Task: estimate the DFT-r2SCAN result for Hf5O2N5 [#12].
Answer: unscreened plasma frequency ωp from the r²SCAN functional 2.99 eV, line resistivity at 8 nm linewidth and 300 K (square cross-section, r2SCAN) 37.8 μΩ-cm, ρph(77 K) from Ziman's formula with r2SCAN 5.63 μΩ-cm, Drude relaxation time at 300 K (r2SCAN) 10.9 fs, phonon-limited (1/ρ)(dρ/dT) at T = 300 K from r2SCAN 0.445 % per K and ratio of the largest to the smallest principal resistivity calculated with r2SCAN 7.72

Task: estimate the HSE06+D3 result for Ca3MgTeSeBr4 [#160].
Answer: atomic volume 28.4 A^3/atom

Task: estimate the DFT-r2SCAN result for ScTiFeCo [#216].
Answer: volumetric mass density 6.14 g/cm³, ΔE vs. competing phases 115 meV/atom, energy of cohesion 4.69 eV/atom and density of states at the Fermi energy 0.27 per eV per atom

Q: What does DFT-HSE06 give for KAl3GeSb2 [#58]?
A: The enthalpy of formation is -0.27 eV/atom.

Task: estimate the DFT-PBEsol result for DyCu2Al2 [#139] (remark: 4f moments left out).
Answer: magnetic moment 0.00 μB per atom

Q: What does r²SCAN+U give for Cs3CuO3 [#14]?
A: The volumetric mass density is 5.30 g/cm³ and the ΔE vs. competing phases is 47 meV/atom.

Q: What does r²SCAN+rVV10 give for Na6Li16CaP8 [#225]?
A: The shear modulus of elasticity is 31.3 GPa and the Young's modulus is 75.8 GPa.

Q: What does DFT-r2SCAN give for the (011) surface of Ni2Pt [Immm]?
A: The work function φ is 4.65 eV.